Computed values

At the DFT (r2SCAN) level, rhombohedral Ni₄Sb₃Se₅ (space group R3, no. 146) shows a Bader partial charge averaged over Ni sites of 0.19 e, a Bader partial charge averaged over Sb sites of 0.55 e and a Bader partial charge averaged over Se sites of -0.48 e.
According to DFT (r2SCAN), tetragonal Mg₃Zn₂In (space group P4/mmm, no. 123) has a Bader partial charge averaged over Mg sites of 1.51 e, a Bader partial charge averaged over Zn sites of -1.66 e and a Bader partial charge averaged over In sites of -1.22 e.
According to r2SCAN+rVV10, monoclinic C₁₂H₁₈CdN₂O₆ (space group C2/c, no. 15) has a Bader partial charge averaged over N sites of -0.68 e, a Bader partial charge averaged over H sites of 0.10 e, a Bader partial charge averaged over Cd sites of 1.38 e, a Bader partial charge averaged over C sites of 0.40 e and a Bader partial charge averaged over O sites of -1.10 e.
According to DFT (r2SCAN), orthorhombic CuScSnSe₃ (space group Cmcm, no. 63) has a Bader partial charge averaged over Cu sites of 0.31 e, a Bader partial charge averaged over Sc sites of 1.77 e, a Bader partial charge averaged over Sn sites of 1.04 e and a Bader partial charge averaged over Se sites of -1.04 e.
At the DFT (r2SCAN) level, monoclinic Sr₂CaAmO₆ (space group P2₁/c, no. 14) shows a Bader partial charge averaged over Sr sites of 1.62 e, a Bader partial charge averaged over Ca sites of 1.58 e, a Bader partial charge averaged over Am sites of 2.49 e and a Bader partial charge averaged over O sites of -1.22 e.
According to DFT (r2SCAN), tetragonal Ta₅Ga₃ (space group I4/mcm, no. 140) has a Bader partial charge averaged over Ta sites of 0.60 e and a Bader partial charge averaged over Ga sites of -1.00 e.
According to DFT (r2SCAN), monoclinic ZnGa₈Al₂ (space group C2/m, no. 12) has a Bader partial charge averaged over Zn sites of -0.04 e, a Bader partial charge averaged over Ga sites of -0.19 e and a Bader partial charge averaged over Al sites of 0.80 e.
According to DFT (r2SCAN), orthorhombic Sr₃In₂Sn₃ (space group Cmcm, no. 63) has a Bader partial charge averaged over Sr sites of 1.34 e, a Bader partial charge averaged over In sites of -0.35 e and a Bader partial charge averaged over Sn sites of -1.11 e.
According to DFT (r2SCAN), cubic Ca₂RuH₆ (space group Fm3̄m, no. 225) has a Bader partial charge averaged over Ca sites of 1.51 e, a Bader partial charge averaged over Ru sites of -0.03 e and a Bader partial charge averaged over H sites of -0.50 e.
According to r2SCAN+rVV10, triclinic C₁₆H₁₇NO₆ (space group P1̄, no. 2) has a Bader partial charge averaged over C sites of 0.26 e, a Bader partial charge averaged over H sites of 0.07 e, a Bader partial charge averaged over O sites of -0.94 e and a Bader partial charge averaged over N sites of 0.38 e.
At the r2SCAN+rVV10 level, cubic Na₂TlSb (space group Fm3̄m, no. 225) shows a Bader partial charge averaged over Na sites of 0.80 e, a Bader partial charge averaged over Tl sites of -0.10 e and a Bader partial charge averaged over Sb sites of -1.50 e.
At the r2SCAN+rVV10 level, rhombohedral La₇CuBr₁₂ (space group R3̄, no. 148) shows a Bader partial charge averaged over La sites of 1.59 e, a Bader partial charge averaged over Cu sites of -2.22 e and a Bader partial charge averaged over Br sites of -0.74 e.
According to DFT (r2SCAN), orthorhombic SmCrB₄ (space group Pbam, no. 55) has a Bader partial charge averaged over Sm sites of 1.61 e, a Bader partial charge averaged over Cr sites of 0.90 e and a Bader partial charge averaged over B sites of -0.63 e.
According to DFT (r2SCAN), cubic MgPdAgGa (space group F4̄3m, no. 216) has a Bader partial charge averaged over Mg sites of 1.61 e, a Bader partial charge averaged over Pd sites of -1.11 e, a Bader partial charge averaged over Ag sites of -0.64 e and a Bader partial charge averaged over Ga sites of 0.14 e.
At the DFT (r2SCAN) level, tetragonal Ba₂RhO₄ (space group I4/mmm, no. 139) shows a Bader partial charge averaged over Ba sites of 1.55 e, a Bader partial charge averaged over Rh sites of 1.57 e and a Bader partial charge averaged over O sites of -1.17 e.
At the DFT (r2SCAN) level, monoclinic K₂In₂RuO₆ (space group C2/m, no. 12) shows a Bader partial charge averaged over K sites of 0.85 e, a Bader partial charge averaged over In sites of 1.87 e, a Bader partial charge averaged over Ru sites of 1.83 e and a Bader partial charge averaged over O sites of -1.21 e.